DFT results

| Crystal | Symmetry | System | Theory | Remark | Quadrupolar coupling constant of ⁹¹Zr [MHz] |
|---|---|---|---|---|---|
| monoclinic zirconium oxide | - | Vac_O-H_i, charge -2, spin 1/2, on the O site with 4 Zr at a mean 2.21 Å, about C1 symmetry, nucleus: Zr with 6 O at 2.11 to 2.29 Å, with the most spin | r2SCAN on HSE06 geometries | not checked against measurements | -29.9 |
| hafnium zirconate | Pc, no. 7 | point defect F_O, polar orthorhombic phase, Hf and Zr in alternate (001) planes, charge 0, spin 1/2, on the O site with 1 Hf and 2 Zr at a mean 2.11 Å, about C1 symmetry, nucleus: Zr with 7 O at 2.07 to 2.22 Å, 3.33 Å from the atom with the most spin | r2SCAN on HSE06 geometries | not checked against measurements | 13.6 |